DFT-PBEsol predicts that the Pt-Ag-Cu compound PtAgCu [P3m1, #156] has an elastic modulus C13 of 122.8 GPa, an elastic modulus C33 of 284.1 GPa, an elastic modulus C44 of 45.57 GPa, an intraband plasma frequency ωp (isotropic average) of 6.970 eV, an ab-plane unscreened plasma frequency of 7.416 eV and an unscreened plasma frequency along c of 5.980 eV.
DFT-PBEsol gives the Cu-Rh compound CuRh3 [P4/mmm, #123] an elastic modulus C13 of 199.8 GPa, an elastic modulus C33 of 322.0 GPa, an elastic modulus C44 of 166.4 GPa, an intraband plasma frequency ωp (isotropic average) of 6.538 eV, an ab-plane unscreened plasma frequency of 6.909 eV and an unscreened plasma frequency along c of 5.724 eV.
SOGGA predicts that Al2GaBN4 [I-4, #82] has an elastic modulus C13 of 179.5 GPa, an elastic modulus C33 of 335.4 GPa, an elastic modulus C44 of 201.2 GPa, a Voigt-Reuss-Hill Poisson ratio ν_VRH of 0.246, a hardness (Vickers, empirical estimate) of 21.54 GPa and a polycrystalline longitudinal sound velocity of 9.998 km/s.
DFT (LDA) gives Cd4S2SeTe [I-4, #82] an elastic modulus C13 of 50.51 GPa, an elastic modulus C33 of 69.93 GPa, an elastic modulus C44 of 24.73 GPa, a Voigt-Reuss-Hill Poisson ratio ν_VRH of 0.364, a polycrystalline longitudinal sound velocity of 3.808 km/s and a polycrystalline shear wave velocity of 1.760 km/s.
WC gives cadmium strontium oxide (Cd4SrO5) [I4/m, #87] an elastic modulus C13 of 88.47 GPa, an elastic modulus C33 of 220.8 GPa, an elastic modulus C44 of 49.82 GPa, a Voigt-Reuss-Hill Poisson ratio ν_VRH of 0.316, a polycrystalline longitudinal sound velocity of 5.361 km/s and a polycrystalline shear wave velocity of 2.783 km/s.
DFT-HSE06 predicts that the Mg-Sc-Ga compound MgSc2Ga [P4/mmm, #123] has an elastic modulus C13 of 59.03 GPa, an elastic modulus C33 of 81.36 GPa, an elastic modulus C44 of 68.06 GPa, a Voigt-Reuss-Hill Poisson ratio ν_VRH of 0.245, a polycrystalline longitudinal sound velocity of 5.710 km/s and a polycrystalline shear wave velocity of 3.318 km/s.
DFT-PBEsol predicts that rubidium scandium telluride (RbScTe2) [R-3m, #166] has an elastic modulus C13 of 20.76 GPa, an elastic modulus C33 of 59.57 GPa, an elastic modulus C44 of 21.86 GPa, a Voigt-Reuss-Hill Poisson ratio ν_VRH of 0.254, a polycrystalline longitudinal sound velocity of 3.465 km/s and a polycrystalline shear wave velocity of 1.990 km/s.
DFT-PBEsol gives La2TeH4 [R-3m] an elastic modulus C13 of 30.92 GPa, an elastic modulus C33 of 129.1 GPa, an elastic modulus C44 of 30.76 GPa, a Voigt-Reuss-Hill Poisson ratio ν_VRH of 0.250, a polycrystalline longitudinal sound velocity of 4.508 km/s and a polycrystalline shear wave velocity of 2.602 km/s.
HSEsol predicts that Y2SeH4 [R-3m, #166] has an elastic modulus C13 of 32.04 GPa, an elastic modulus C33 of 192.1 GPa, an elastic modulus C44 of 52.56 GPa, a Voigt-Reuss-Hill Poisson ratio ν_VRH of 0.206, a polycrystalline longitudinal sound velocity of 5.939 km/s and a polycrystalline shear wave velocity of 3.612 km/s.
DFT-PBEsol predicts that TiPtRu2 [P4/mmm] has an elastic modulus C13 of 217.6 GPa, an elastic modulus C33 of 391.8 GPa, an elastic modulus C44 of 204.4 GPa, an intraband plasma frequency ωp (isotropic average) of 6.434 eV, an ab-plane unscreened plasma frequency of 6.546 eV and an unscreened plasma frequency along c of 6.205 eV.
DFT-PBEsol gives GaLi2BTe4 [I-4, #82] an elastic modulus C13 of 30.70 GPa, an elastic modulus C33 of 44.21 GPa, an elastic modulus C44 of 23.01 GPa, a Voigt-Reuss-Hill Poisson ratio ν_VRH of 0.312, a polycrystalline longitudinal sound velocity of 3.376 km/s and a polycrystalline shear wave velocity of 1.764 km/s.
DFT-PBEsol gives InAl2P2Sb [I-4m2] an elastic modulus C13 of 51.41 GPa, an elastic modulus C33 of 98.44 GPa, an elastic modulus C44 of 44.64 GPa, a Voigt-Reuss-Hill Poisson ratio ν_VRH of 0.279, a hardness (Vickers, empirical estimate) of 5.256 GPa and a polycrystalline longitudinal sound velocity of 5.376 km/s.
DFT-PBEsol predicts that InRbPH [P6_3mc, #186] has an elastic modulus C13 of 17.39 GPa, an elastic modulus C33 of 38.45 GPa, an elastic modulus C44 of 21.46 GPa, a Voigt-Reuss-Hill Poisson ratio ν_VRH of 0.236, a polycrystalline longitudinal sound velocity of 3.893 km/s and a polycrystalline shear wave velocity of 2.289 km/s.
DFT-PBEsol predicts that CdCaOSe [P6_3mc, #186] has an elastic modulus C13 of 43.81 GPa, an elastic modulus C33 of 94.41 GPa, an elastic modulus C44 of 26.46 GPa, a Voigt-Reuss-Hill Poisson ratio ν_VRH of 0.313, a polycrystalline longitudinal sound velocity of 4.435 km/s and a polycrystalline shear wave velocity of 2.313 km/s.
DFT-PBEsol predicts that MgGeN2 [R-3m, #166] has an elastic modulus C13 of 55.05 GPa, an elastic modulus C33 of 435.6 GPa, an elastic modulus C44 of 131.8 GPa, a Voigt-Reuss-Hill Poisson ratio ν_VRH of 0.195, a polycrystalline longitudinal sound velocity of 8.588 km/s and a polycrystalline shear wave velocity of 5.289 km/s.
DFT-HSE06 gives CaPtMnSi2 [I-4m2] an elastic modulus C13 of 76.70 GPa, an elastic modulus C33 of 184.1 GPa, an elastic modulus C44 of 67.40 GPa, a largest local magnetic moment (spin contribution) of 4.018 μB, a Voigt-Reuss-Hill Poisson ratio ν_VRH of 0.268 and a polycrystalline longitudinal sound velocity of 5.228 km/s.
BEEF-vdW predicts that KLaS2 [P63/mmc] has an elastic modulus C13 of 19.15 GPa, an elastic modulus C33 of 58.76 GPa, an elastic modulus C44 of 17.11 GPa, a Voigt-Reuss-Hill Poisson ratio ν_VRH of 0.258, a polycrystalline longitudinal sound velocity of 4.418 km/s and a polycrystalline shear wave velocity of 2.522 km/s.
DFT-PBEsol gives lithium copper indium telluride (LiCuIn2Te4) [I-42m, #121] an elastic modulus C13 of 30.94 GPa, an elastic modulus C33 of 48.78 GPa, an elastic modulus C44 of 21.16 GPa, a Voigt-Reuss-Hill Poisson ratio ν_VRH of 0.320, a polycrystalline longitudinal sound velocity of 3.252 km/s and a polycrystalline shear wave velocity of 1.673 km/s.
DFT-PBEsol predicts that lithium cadmium bismuth fluoride (LiCdBiF6) [P3, #143] has an elastic modulus C13 of 64.33 GPa, an elastic modulus C33 of 136.8 GPa, an elastic modulus C44 of 41.32 GPa, a Voigt-Reuss-Hill Poisson ratio ν_VRH of 0.325, a polycrystalline longitudinal sound velocity of 4.200 km/s and a polycrystalline shear wave velocity of 2.136 km/s.
DFT-PBEsol predicts that the V-Ta-Pt compound VTa5Pt2 [P-4m2, #115] has an elastic modulus C13 of 130.1 GPa, an elastic modulus C33 of 457.1 GPa, an elastic modulus C44 of 82.76 GPa, a largest local magnetic moment (spin contribution) of 0.419 μB, a Voigt-Reuss-Hill Poisson ratio ν_VRH of 0.308 and a polycrystalline longitudinal sound velocity of 4.725 km/s.
DFT-PBEsol gives CdMgGe2P4 [I-4, #82] an elastic modulus C13 of 57.46 GPa, an elastic modulus C33 of 89.80 GPa, an elastic modulus C44 of 45.94 GPa, a Voigt-Reuss-Hill Poisson ratio ν_VRH of 0.296, a polycrystalline longitudinal sound velocity of 5.498 km/s and a polycrystalline shear wave velocity of 2.958 km/s.
DFT-PBEsol predicts that cesium sodium yttrium selenide (CsNaY2Se4) [P-6m2, #187] has an elastic modulus C13 of 21.67 GPa, an elastic modulus C33 of 73.44 GPa, an elastic modulus C44 of 15.55 GPa, a Voigt-Reuss-Hill Poisson ratio ν_VRH of 0.275, a polycrystalline longitudinal sound velocity of 3.773 km/s and a polycrystalline shear wave velocity of 2.103 km/s.
N12 gives calcium gold manganese silicide (CaAuMnSi2) [I-4m2, #119] an elastic modulus C13 of 71.23 GPa, an elastic modulus C33 of 187.1 GPa, an elastic modulus C44 of 64.03 GPa, a largest local magnetic moment (spin contribution) of 2.540 μB, a Voigt-Reuss-Hill Poisson ratio ν_VRH of 0.253 and a polycrystalline longitudinal sound velocity of 4.869 km/s.
DFT-PBEsol gives Sr3STe2 [I4/mmm, #139] an elastic modulus C13 of 12.27 GPa, an elastic modulus C33 of 95.44 GPa, an elastic modulus C44 of 17.14 GPa, a Voigt-Reuss-Hill Poisson ratio ν_VRH of 0.240, a polycrystalline longitudinal sound velocity of 3.946 km/s and a polycrystalline shear wave velocity of 2.307 km/s.